compound, space group, case, theory, remark, result
amorphous In-Ga-Zn-O (In:Ga:Zn = 4:2:3), -, "O atom (bonded to 2 In and 1 Zn; 3.70 Å from the defect) at an O vacancy (charge +2; the missing O was bonded to 4 In; nearest metals In at 2.3 Å, In at 2.5 Å, In at 2.6 Å, Zn at 3.2 Å and In at 3.4 Å)", DFT (r2SCAN), "not checked against measurements; a learned potential made the glass; without the cell's charged background, about 0.2 eV higher per unit of positive charge; with the core hole its sign may differ", initial-state O 1s binding-energy shift (relative to its element's mean in the defect-free film) -0.92 eV; initial-state O 1s binding-energy shift (relative to the same atom without the defect) 0.28 eV
Rh(Me-amd)(CO)2 adsorbed on Rh(111) precovered with 5.7 NH per nm², -, "1.57 nm² cell, Me-amd: N,N'-dimethylacetamidinate", RPBE//rev-vdW-DF2, the same calculation in rev-vdW-DF2 missed its lab check on clean surfaces; a ligand is bound by another atom than usual, change in adsorption energy from the clean surface (positive if weaker) 0.71 eV
Al2O3/Si(001) stack, -, O atom (bonded to 3 Al at 1.87 to 1.90 Å; 5.0 Å from the defect's centre; 4.5 Å into the amorphous Al2O3 from the other interface) at an O vacancy (charge +2; 6.7 Å into the amorphous Al2O3 from the interface) in a stack, HSE06 ΔSCF, atoms' shifts narrowly missed their lab check; one small model of the interface; includes a wider rearrangement of the stack; atoms move off their sites, core-level O 1s binding-energy shift (relative to the same atom without the defect) 2.43 eV
SnS2, P-3m1, "1T polytype, in tension along [2-1-10], other stresses relaxed", r2SCAN+rVV10, past the first instability in r2SCAN+rVV10, stiffness of the softest long-wavelength acoustic wave (at 17.5% tensile strain) 8.4 GPa; stiffness of the softest long-wavelength acoustic wave (at 20% tensile strain) 6.7 GPa; stiffness of the softest long-wavelength acoustic wave (at 22.5% tensile strain) 5.1 GPa
interstitial Ga near the interface of amorphous Al2O3 on amorphous InGaZn4O7, -, "0.2 Å into the amorphous Al2O3 from interface 1, bonded to 4 O at charge +3, bonded to 3 O + 2 Zn at charge +1", TASK, one site in one model; includes a wider rearrangement of the stack; the defect moves or rebonds away from this site; not converged with the cell's size; its depth differs with its charge; the same calculation in HSE06 missed its lab check, transition level above valence band of amorphous InGaZn4O7 (+3/+1) 1.95 eV
β-Si3N4(0001) slab with 6.0 NH2 and 6.0 NH surface sites per nm², -, "reaction N-SiH2Cl* + N → N-SiHCl* + NH (hydrogen abstraction by a radical; following N-H* + SiH2Cl2 → N-SiH2Cl* + HCl; the grafted Si is bonded to one NH of the surface), 1.50 nm² cell", RPBE//r2SCAN+rVV10, not checked against measurements, "activation barrier (from the adsorbed state) 0.31 eV; transition-state energy (relative to the separated reactants) 0.34 eV; reverse barrier (from the adsorbed products) 0.28 eV; overall barrier (largest rise from any state to a later one, desorption included) 0.34 eV"
amorphous SiO2 functionalized with 2.1 trimethylsilyloxy and 2.1 OH groups per nm², -, "recoil ejection of Si(CH3)3 from the surface, kick along the outward normal to the group Si(CH3)3 as a whole, which has 1 Si-O bond to the surface and whose Si lies 2.09 Å below the highest atom, 1.45 nm² cell at 0 K, one trajectory after a recoil of 11.59 eV", r2SCAN molecular dynamics, a learned potential made the glass, largest displacement in the slab (as the Si(CH3)3 comes clear) 1.64 Å
reaction WH2Cp2* + H* → WHCp2* + H2* on W(110), -, -, rev-vdW-DF2, "this method missed its lab check; an adsorbate's ring lies on the surface, and has nearly left its metal; the barrier may be far too high, as the path may not begin at the reactant's lowest pose", activation barrier from the separately adsorbed reactants 1.85 eV
near-interfacial O_i defect in an a-HfO2/a-In2O3 stack, -, "1.7 Å into the amorphous HfO2 from interface 2, bonded to 2 In + 1 O at charge +2, bonded to 2 Hf + 1 In at charge -2", hybrid DFT (HSE06), one site in one model; includes a wider rearrangement of the stack; the defect moves or rebonds away from this site; not converged with the cell's size; this method missed its lab check, transition level above valence band of amorphous In2O3 (0/-2) 1.63 eV; transition level below conduction band of amorphous In2O3 (0/-2) 0.40 eV; transition level above valence band of amorphous HfO2 (0/-2) 1.65 eV; transition level below conduction band of amorphous HfO2 (0/-2) 3.91 eV
exchange reaction SiHCl3(g) + In(CH3)3(g) → SiCl3CH3(g) + InH(CH3)2(g), -, -, ωB97X-D3(BJ), -, Si-C distance (new bond in the first product) 1.84 Å; Si-C Mayer bond order (new bond in the first product) 1.18; Hirshfeld charge on the Si in the first product 0.36 e; In-H distance (new bond in the second product) 1.74 Å; In-H Mayer bond order (new bond in the second product) 0.93; Hirshfeld charge on the In in the second product 0.55 e
fluorinated monoclinic HfO2(-111) surface (18.3 F/nm²), -, "S atom (bonded to H and C, and to Hf of the surface) of intact adsorbed BuSH, coverage 0.76 per nm²", HSE06 ΔSCF on r2SCAN+rVV10 geometries, "its lab check passed, but had no case like this; the surface is metastable, as it has a lower form; a bond of the surface opens", "core-level S 2p3/2 binding energy (from the vacuum level of the adsorbate-free surface, calibrated to one measured line) 169.80 eV"
the gas-phase protolysis NiCp2 + CH3SH → Ni(CH3S)Cp + CpH, -, -, PBE0-D3(BJ)//ωB97X-D3(BJ), the same calculation in ωB97M-V missed its lab check on transition metals' reaction enthalpies, reaction enthalpy at 298 K 59.8 kJ/mol
CaMgSi2O6 glass, -, "reaction Ca-O + H2 → Ca-H + H-O of one molecule with one Ca-O bond, at one 2.47 Å bond picked as typical, with the attacked Ca bonded to 5 O, and the leaving O to 1 Si, 2 Mg and 1 Ca at angles of 92°, 97° and 117° to the bond, with the molecule beside it, before it reacts", r2SCAN+rVV10, a learned potential made the glass, Bader charge of the attacked Ca 1.62 e; Bader charge of the leaving O -1.63 e; Bader charge of the molecule's attacking H 0.02 e; Bader charge of the transferred H -0.03 e
cubic TiN, Fm-3m, chromium diffusing interstitially, DFT (r2SCAN), -, Bader charge of Cr (at the transition state) 0.69 e; magnetic moment of Cr (at the transition state) 0 μB; relaxation volume (at the transition state) 17.2 Å³; shortest Cr-N distance (at the transition state) 1.82 Å; shortest Cr-Ti distance (at the transition state) 1.87 Å
H-decorated O vacancy close to the interface of SiO2 on Si(001), -, 5.3 Å into the amorphous SiO2 from interface 1, DFT (r2SCAN), one site in one model; not checked against measurements, binding energy (positive if bound) relative to interstitial H 2.3 Å into the amorphous SiO2 (Fermi level at the VBM of Si) 0.65 eV; binding energy (positive if bound) relative to interstitial H 2.3 Å into the amorphous SiO2 (Fermi level at mid-gap of Si) 0.51 eV
tantalum-doped R3m InGaZnO4 with a dopant concentration of 1.4×10²¹ cm⁻³ (11.1% of the zinc sites), -, "crystal with Ga and Zn in separate layers, periodic array of neutral dopants, at the undoped r2SCAN lattice, site symmetry m, no spin-orbit coupling", TASK on r2SCAN geometries, "not checked against measurements; another form is close in energy, and other methods may prefer it", mean energy of the second-lowest majority-spin Ta d level in the conduction band (above the valence band edge) 4.78 eV; bottom of the second-lowest majority-spin Ta d level in the conduction band (above the valence band edge) 4.63 eV; top of the second-lowest majority-spin Ta d level in the conduction band (above the valence band edge) 4.84 eV; filling of the second-lowest majority-spin Ta d level in the conduction band 1 %; share on Ta of the second-lowest majority-spin Ta d level in the conduction band 60 %